We ran r2SCAN+rVV10 on a Cl atom (bonded to Ta; 4.2 Å above the adsorbate-free surface's top heavy atom) of intact adsorbed TaCl5 on clean anatase TiO₂(101) surface (at a coverage of 0.86/nm²) and found that its Cl–Ta bond length is 2.30 Å.

We ran r2SCAN+rVV10 on a Cl atom (in Cl4Ta; bonded to Ta) of reacted TaCl5 (split into Cl4Ta (on Ga and O) and Cl (on Ga)) on bare (010) face of beta-Ga₂O₃ (at a coverage of 0.73/nm²) (remark: the surface is metastable, as it has a lower form; other products may be lower) and found that its Cl–Ta bond length is 2.34 Å and its height relative to the topmost heavy atom of the surface before adsorption is 3.9 Å.